Relaxed structures from a DFT study of Be on Al's site at the As core of the 30° Shockley partial in AlAs (F-43m)

They can include metastable forms and reference structures, such as a clean host or a free molecule. Learned potentials proposed many of the starting structures, and made any amorphous part.

The defect in the dipole's cell (Al287As288Be, net moment 1 μB), relaxed in r2SCAN:
576
Lattice="21.4726 -19.6914 0.9582 20.3661 19.6914 -0.876 0 0 16.0645" pbc="T T T"
As 12.514 9.416 -0.376
Al 14.85 10.228 -0.257
Al 28.769 10.252 -0.314
As 17.216 6.141 -0.206
As 24.184 6.135 -0.173
Al 19.539 6.953 -0.172
Al 26.493 6.957 -0.227
As 19.516 9.41 -0.188
As 26.466 9.409 -0.233
Al 21.837 10.227 -0.182
As 14.878 12.695 -0.234
Al 17.214 13.509 -0.158
Al 24.158 13.506 -0.183
As 21.942 2.856 -0.09
Al 17.278 3.684 -0.138
Al 24.249 3.68 -0.113
As 21.841 12.685 -0.148
As 17.28 15.971 -0.073
As 24.198 15.961 -0.108
Al 15.22 0.408 0.035
Al 22.062 0.4 0.034
Al 19.618 16.804 -0.048
As 12.983 -0.471 0.115
Al 26.905 -2.866 0.23
As 10.695 -3.852 0.348
Al 12.948 -2.943 0.267
As 29.341 -6.955 0.385
As 31.691 -3.602 0.378
Al 10.737 -6.247 0.455
Al 31.669 -6.093 0.477
As 8.405 -7.008 0.589
Al 6.152 -2.92 0.661
Al 34.048 -2.836 0.817
As 6.155 -0.439 0.837
Al 3.926 0.436 0.948
As 41.275 -0.422 1.055
Al 38.979 0.415 1.113
As 34.226 -0.382 1.202
As 4.242 2.883 1.203
Al 6.608 3.672 1.267
As 6.657 6.138 1.372
Al 34.56 3.768 1.471
As 34.587 6.21 1.508
Al 9.002 6.928 1.553
Al 11.347 10.258 1.609
As 9.591 -0.629 1.716
As 11.439 2.813 1.663
As 32.249 3.03 1.651
As 13.706 6.136 1.708
Al 29.951 7.018 1.658
As 29.938 9.458 1.675
Al 13.758 3.674 1.782
Al 27.711 3.694 1.836
As 20.706 6.133 1.844
As 27.661 6.15 1.774
Al 16.036 6.953 1.789
Al 23.022 6.951 1.835
As 16.023 9.416 1.764
As 22.994 9.407 1.823
Al 18.352 10.229 1.818
Al 25.309 10.226 1.782
As 25.303 12.678 1.813
As 18.454 2.86 1.893
As 25.415 2.86 1.9
Al 20.77 3.677 1.906
As 18.368 12.691 1.852
Al 20.695 13.511 1.869
Al 23.08 16.801 1.923
As 23.253 -0.422 2.044
As 30.101 -0.427 1.97
Al 11.769 0.388 2.036
Al 25.554 0.406 2.015
As 20.752 15.971 1.951
As 16.298 -0.416 2.099
Al 18.599 0.406 2.056
As 18.762 -16.815 2.2
Al 21.082 -15.986 2.163
As 21.145 -13.525 2.244
As 21.076 -3.691 2.181
Al 16.416 -2.874 2.204
Al 23.392 -2.877 2.187
Al 32.243 0.673 2.231
Al 16.532 -12.68 2.304
Al 23.471 -12.708 2.253
As 16.531 -10.229 2.33
As 23.492 -10.246 2.282
Al 18.845 -9.417 2.284
Al 25.82 -9.435 2.326
As 18.82 -6.961 2.267
As 25.812 -6.971 2.299
Al 14.171 -6.157 2.348
Al 21.136 -6.148 2.251
As 14.117 -3.703 2.292
As 28.099 -3.689 2.278
Al 9.581 -3.031 2.348
Al 30.426 -2.849 2.322
Al 28.14 -6.152 2.369
As 30.496 -10.281 2.469
Al 11.89 -9.43 2.458
As 11.871 -6.986 2.484
As 32.841 -6.95 2.515
Al 7.248 -6.197 2.605
Al 35.186 -6.166 2.723
As 7.261 -3.752 2.66
Al 7.515 0.394 2.715
As 35.244 -3.701 2.806
Al 37.602 -2.89 2.902
As 2.846 -0.424 2.966
Al 0.557 0.418 3.024
As 37.824 -0.433 3.103
Al 35.538 0.391 3.188
As 7.822 2.812 3.264
As 35.675 2.866 3.436
Al 33.432 7.012 3.537
Al 10.188 3.583 3.603
As 10.182 6.072 3.591
As 12.514 9.415 3.641
Al 31.125 3.841 3.68
As 31.102 6.266 3.664
Al 12.51 6.935 3.693
Al 28.78 10.252 3.7
As 14.941 2.855 3.831
As 28.878 2.869 3.835
As 17.21 6.133 3.812
As 24.19 6.137 3.842
Al 19.535 6.949 3.845
Al 26.499 6.966 3.786
As 19.516 9.409 3.828
As 26.472 9.419 3.782
Al 14.848 10.231 3.761
Al 21.838 10.229 3.834
As 14.871 12.7 3.786
Al 24.171 13.511 3.836
As 21.946 2.858 3.924
Al 17.27 3.673 3.882
Al 24.25 3.681 3.901
As 21.85 12.69 3.867
Al 17.207 13.509 3.862
As 24.225 15.975 3.91
Al 22.091 0.403 4.042
Al 28.97 0.398 3.992
As 17.265 15.971 3.953
Al 19.602 16.802 3.971
As 19.793 -0.419 4.057
As 26.682 -0.425 4.058
Al 15.072 0.403 4.074
As 22.226 -16.812 4.166
Al 17.615 -15.985 4.224
Al 24.561 -15.987 4.175
As 17.598 -3.694 4.209
As 24.573 -3.698 4.217
Al 19.904 -2.875 4.18
As 12.738 -0.431 4.182
As 17.671 -13.523 4.297
As 24.629 -13.525 4.264
Al 19.988 -12.702 4.26
Al 26.965 -12.715 4.328
As 20.001 -10.241 4.29
As 26.996 -10.247 4.347
Al 15.373 -9.42 4.35
Al 22.322 -9.426 4.287
As 15.35 -6.97 4.34
As 22.305 -6.967 4.268
Al 24.629 -6.157 4.293
Al 17.657 -6.149 4.277
Al 12.947 -2.888 4.295
Al 26.893 -2.874 4.253
As 13.065 -10.241 4.436
As 29.343 -6.952 4.401
As 31.704 -3.601 4.391
Al 29.331 -9.432 4.453
Al 10.69 -6.139 4.485
Al 31.674 -6.094 4.491
As 10.636 -3.655 4.487
As 8.396 -6.991 4.607
Al 6.187 -2.902 4.711
Al 34.08 -2.867 4.815
As 6.443 -0.434 4.808
Al 4.105 0.407 4.936
Al 32.254 0.674 4.964
As 41.217 -0.424 5.087
As 34.399 -0.438 5.211
Al 38.927 0.417 5.154
As 4.27 2.867 5.21
Al 6.621 3.668 5.267
As 6.665 6.136 5.376
Al 34.578 3.768 5.465
As 34.591 6.212 5.526
Al 9.006 6.929 5.563
Al 11.347 10.261 5.625
As 11.395 2.785 5.705
As 32.281 3.008 5.652
As 13.694 6.118 5.729
Al 29.946 7.024 5.692
As 29.937 9.463 5.699
Al 13.736 3.65 5.81
Al 27.704 3.698 5.829
As 27.656 6.153 5.789
Al 16.028 6.943 5.805
Al 23.023 6.95 5.849
As 16.019 9.407 5.778
As 22.992 9.405 5.839
Al 18.35 10.224 5.833
Al 25.307 10.219 5.801
As 25.297 12.671 5.836
As 18.46 2.861 5.906
As 25.409 2.86 5.915
Al 20.775 3.677 5.921
As 20.708 6.134 5.859
As 18.37 12.686 5.865
Al 20.696 13.508 5.882
Al 23.076 16.807 5.934
As 30.262 -0.372 5.983
Al 18.616 0.407 6.039
As 20.752 15.97 5.96
As 16.321 -0.422 6.053
As 23.235 -0.425 6.075
Al 25.53 0.405 6.052
As 18.75 -16.813 6.219
Al 21.073 -15.983 6.182
As 21.071 -3.692 6.204
Al 16.43 -2.878 6.209
Al 23.386 -2.879 6.207
As 21.141 -13.523 6.261
Al 16.535 -12.679 6.32
Al 23.466 -12.701 6.27
As 23.493 -10.24 6.298
Al 18.845 -9.416 6.304
Al 25.822 -9.428 6.344
As 18.818 -6.96 6.29
As 25.819 -6.963 6.315
Al 14.181 -6.167 6.35
Al 21.134 -6.149 6.271
As 14.134 -3.712 6.284
As 28.12 -3.671 6.29
Al 30.449 -2.813 6.329
Al 11.654 0.381 6.271
As 16.53 -10.227 6.352
Al 11.893 -9.444 6.448
As 11.879 -7.002 6.444
Al 28.149 -6.14 6.385
As 30.498 -10.281 6.483
As 32.839 -6.948 6.533
Al 7.242 -6.215 6.641
Al 9.542 -3.018 6.634
Al 35.182 -6.16 6.747
As 7.234 -3.771 6.721
As 35.23 -3.691 6.845
Al 37.587 -2.879 6.928
As 2.875 -0.416 6.914
Al 0.58 0.419 6.995
Al 7.372 0.431 6.955
As 37.757 -0.416 7.154
As 9.542 -0.613 7.263
Al 35.464 0.454 7.27
As 7.782 2.855 7.301
As 35.665 2.904 7.463
Al 10.167 3.603 7.638
As 10.174 6.085 7.609
Al 33.426 7.019 7.554
Al 31.114 3.766 7.674
As 31.114 6.212 7.673
Al 12.507 6.939 7.711
As 12.514 9.417 7.656
Al 28.77 10.245 7.722
As 14.964 2.857 7.845
As 28.852 2.891 7.843
As 17.216 6.141 7.827
Al 26.493 6.956 7.806
As 19.515 9.41 7.845
As 26.465 9.408 7.8
Al 14.851 10.228 7.776
As 14.879 12.695 7.798
Al 29.032 0.448 7.948
As 21.942 2.855 7.943
Al 17.281 3.685 7.895
Al 24.249 3.679 7.919
As 24.184 6.134 7.86
Al 19.54 6.953 7.861
Al 21.836 10.226 7.852
As 21.839 12.684 7.885
Al 17.214 13.509 7.875
Al 24.156 13.501 7.858
As 24.179 15.959 7.932
As 17.281 15.971 7.961
Al 19.62 16.805 7.988
As 19.756 -0.416 8.081
As 26.737 -0.412 8.053
Al 15.232 0.412 8.072
Al 22.062 0.4 8.066
As 22.233 -16.812 8.173
Al 17.616 -15.98 8.246
Al 24.568 -15.988 8.181
As 17.581 -3.688 8.235
As 24.583 -3.692 8.231
Al 19.891 -2.872 8.2
As 12.99 -0.464 8.159
As 17.673 -13.52 8.315
As 24.632 -13.526 8.271
Al 19.99 -12.7 8.278
Al 26.969 -12.724 8.339
As 20.005 -10.24 8.306
Al 22.326 -9.425 8.304
As 22.311 -6.965 8.283
Al 24.634 -6.152 8.308
Al 17.645 -6.145 8.297
Al 13.009 -2.93 8.318
Al 26.904 -2.866 8.262
As 26.997 -10.254 8.361
Al 15.362 -9.416 8.369
As 15.334 -6.962 8.363
As 29.341 -6.955 8.418
As 31.691 -3.602 8.41
As 13.045 -10.221 8.461
Al 29.331 -9.435 8.468
Al 10.748 -6.299 8.505
Al 31.67 -6.093 8.509
As 10.772 -3.891 8.52
As 8.404 -7.01 8.629
Al 6.118 -2.905 8.75
Al 34.048 -2.835 8.849
As 6.156 -0.43 8.881
Al 3.919 0.439 8.988
As 41.276 -0.421 9.087
Al 38.979 0.415 9.145
As 34.226 -0.382 9.234
As 4.239 2.884 9.237
Al 6.603 3.679 9.306
As 6.655 6.143 9.406
Al 34.56 3.767 9.503
As 34.587 6.21 9.541
Al 9.001 6.929 9.588
Al 11.347 10.259 9.642
As 11.438 2.815 9.698
As 32.249 3.03 9.683
As 13.706 6.137 9.741
Al 29.951 7.02 9.692
As 29.939 9.46 9.712
As 9.599 -0.633 9.797
Al 13.759 3.674 9.818
As 27.661 6.151 9.808
Al 16.037 6.953 9.822
As 16.023 9.416 9.797
Al 25.31 10.227 9.818
As 25.304 12.679 9.849
As 18.455 2.861 9.926
As 25.416 2.86 9.932
Al 20.771 3.677 9.939
Al 27.711 3.695 9.869
As 20.706 6.134 9.877
Al 23.022 6.952 9.868
As 22.995 9.408 9.856
Al 18.352 10.229 9.851
As 18.369 12.691 9.885
Al 20.695 13.511 9.905
As 30.101 -0.427 10.002
Al 25.554 0.406 10.047
As 20.753 15.971 9.989
Al 23.082 16.801 9.976
As 16.301 -0.415 10.136
As 23.254 -0.422 10.077
Al 11.783 0.395 10.094
Al 18.602 0.407 10.09
As 18.763 -16.815 10.232
Al 21.082 -15.986 10.196
As 21.077 -3.691 10.214
Al 16.42 -2.873 10.248
Al 23.392 -2.877 10.219
As 21.145 -13.525 10.276
Al 16.532 -12.68 10.336
Al 23.471 -12.708 10.286
As 23.492 -10.246 10.314
Al 18.845 -9.417 10.317
As 18.821 -6.961 10.3
As 25.812 -6.971 10.331
Al 21.136 -6.148 10.283
As 28.099 -3.689 10.309
Al 32.243 0.673 10.264
As 16.531 -10.229 10.363
Al 25.82 -9.435 10.359
Al 14.17 -6.157 10.384
Al 28.14 -6.152 10.401
As 14.122 -3.701 10.355
Al 30.425 -2.848 10.354
As 30.496 -10.281 10.502
Al 11.89 -9.428 10.502
As 11.869 -6.984 10.547
As 32.84 -6.95 10.547
Al 9.594 -3.032 10.496
Al 7.25 -6.197 10.656
As 7.264 -3.751 10.707
Al 35.186 -6.166 10.755
As 35.244 -3.7 10.838
Al 7.507 0.401 10.776
Al 37.602 -2.89 10.935
As 2.844 -0.423 11.004
As 37.824 -0.433 11.135
Al 0.555 0.418 11.058
Al 35.538 0.39 11.219
As 7.822 2.818 11.297
As 35.676 2.865 11.468
Al 10.19 3.582 11.646
As 10.182 6.071 11.624
Al 33.433 7.011 11.57
Al 31.125 3.841 11.713
As 31.103 6.266 11.697
Al 12.51 6.934 11.728
As 12.513 9.414 11.674
Al 28.782 10.266 11.736
As 17.21 6.133 11.844
Al 26.5 6.97 11.82
As 26.475 9.423 11.816
Al 14.848 10.231 11.794
As 14.871 12.699 11.818
As 14.94 2.853 11.865
As 28.878 2.869 11.867
Al 17.269 3.673 11.916
Al 24.251 3.683 11.933
As 24.192 6.139 11.875
Al 19.536 6.95 11.878
As 19.517 9.41 11.861
Al 21.84 10.231 11.868
As 21.854 12.691 11.901
Al 17.207 13.508 11.895
Al 24.175 13.517 11.877
Al 28.971 0.398 12.024
As 21.947 2.859 11.957
As 17.264 15.971 11.986
As 24.248 15.978 11.951
Al 19.6 16.801 12.006
As 19.795 -0.419 12.09
As 26.683 -0.425 12.09
Al 15.067 0.401 12.111
Al 22.092 0.404 12.075
As 22.225 -16.811 12.199
Al 24.56 -15.986 12.212
As 17.603 -3.694 12.248
As 24.573 -3.698 12.249
Al 19.907 -2.874 12.214
As 12.74 -0.435 12.226
Al 17.615 -15.985 12.256
As 17.671 -13.523 12.329
As 24.629 -13.525 12.297
Al 19.989 -12.702 12.292
As 20.001 -10.241 12.322
Al 22.323 -9.426 12.319
As 22.305 -6.967 12.3
Al 24.629 -6.157 12.325
Al 17.656 -6.149 12.31
Al 12.889 -2.901 12.347
Al 26.893 -2.874 12.285
Al 26.965 -12.716 12.364
As 26.996 -10.247 12.38
Al 15.373 -9.418 12.383
As 15.35 -6.969 12.375
As 29.343 -6.952 12.433
As 31.704 -3.601 12.423
As 13.068 -10.244 12.474
Al 29.331 -9.432 12.486
Al 10.679 -6.072 12.54
Al 31.674 -6.094 12.524
As 8.401 -6.982 12.651
As 10.578 -3.6 12.661
Al 6.229 -2.915 12.8
Al 34.079 -2.867 12.847
As 6.438 -0.437 12.851
Al 4.108 0.406 12.974
Al 32.254 0.673 12.995
As 41.215 -0.424 13.12
As 34.4 -0.438 13.244
Al 38.926 0.417 13.186
As 4.271 2.867 13.244
Al 6.625 3.661 13.309
As 6.666 6.131 13.411
Al 34.578 3.767 13.498
As 34.592 6.209 13.558
Al 9.006 6.929 13.597
As 11.389 2.766 13.739
As 32.281 3.007 13.684
Al 29.946 7.027 13.724
As 29.937 9.464 13.731
Al 11.347 10.261 13.658
Al 13.726 3.64 13.842
As 13.692 6.112 13.761
As 27.657 6.154 13.821
Al 16.025 6.94 13.837
As 16.018 9.405 13.81
Al 25.314 10.234 13.833
As 18.461 2.862 13.939
As 25.41 2.861 13.947
Al 27.704 3.699 13.861
As 20.71 6.136 13.891
Al 23.025 6.955 13.882
As 22.999 9.411 13.871
Al 18.349 10.223 13.866
As 18.37 12.685 13.897
As 25.315 12.686 13.869
Al 20.696 13.509 13.915
As 30.262 -0.372 14.015
Al 20.775 3.679 13.953
As 20.755 15.97 13.992
Al 23.082 16.803 13.966
As 16.322 -0.422 14.086
As 23.236 -0.424 14.108
Al 18.615 0.407 14.071
Al 25.531 0.406 14.084
Al 21.073 -15.983 14.215
As 21.074 -3.692 14.237
Al 16.42 -2.879 14.241
Al 23.388 -2.879 14.239
As 18.75 -16.813 14.251
As 21.141 -13.523 14.293
Al 23.466 -12.701 14.303
As 23.492 -10.239 14.33
Al 18.845 -9.416 14.336
As 18.819 -6.961 14.322
As 25.819 -6.963 14.347
Al 21.134 -6.149 14.303
As 14.128 -3.709 14.317
As 28.12 -3.671 14.322
Al 11.598 0.343 14.307
Al 16.536 -12.679 14.352
As 16.531 -10.227 14.384
Al 25.822 -9.428 14.377
Al 14.172 -6.16 14.382
Al 28.149 -6.14 14.417
Al 30.448 -2.813 14.361
As 30.497 -10.281 14.515
Al 11.891 -9.434 14.479
As 11.874 -6.997 14.474
As 32.838 -6.948 14.565
Al 7.254 -6.15 14.678
Be 9.534 -3.009 14.702
Al 35.181 -6.16 14.78
As 7.387 -3.722 14.758
As 35.229 -3.691 14.877
As 2.871 -0.418 14.946
Al 37.586 -2.879 14.96
Al 0.58 0.418 15.027
Al 7.422 0.401 14.989
As 9.532 -0.759 15.24
As 37.756 -0.416 15.186
Al 35.464 0.454 15.303
As 7.791 2.838 15.336
As 35.665 2.903 15.496
As 10.175 6.084 15.641
Al 33.427 7.018 15.584
Al 10.167 3.6 15.666
Al 31.114 3.765 15.706
As 31.114 6.211 15.704
Al 12.507 6.938 15.742
As 14.962 2.855 15.876
As 28.852 2.89 15.875
Al 29.032 0.448 15.98
As 19.756 -0.416 16.113
As 26.738 -0.412 16.085
As 22.233 -16.812 16.206
Al 24.569 -15.989 16.213
Al 19.892 -2.872 16.231
Al 17.616 -15.98 16.279
As 17.672 -13.52 16.347
As 24.632 -13.527 16.304
Al 19.99 -12.7 16.311
As 20.005 -10.24 16.339
Al 22.326 -9.425 16.337
As 22.311 -6.965 16.316
Al 24.634 -6.152 16.34
Al 17.644 -6.145 16.328
As 17.583 -3.688 16.263
As 24.583 -3.691 16.263
Al 26.97 -12.725 16.372
As 26.997 -10.254 16.394
Al 15.362 -9.415 16.4
As 15.333 -6.962 16.392
As 13.047 -10.223 16.487
Al 29.33 -9.436 16.5
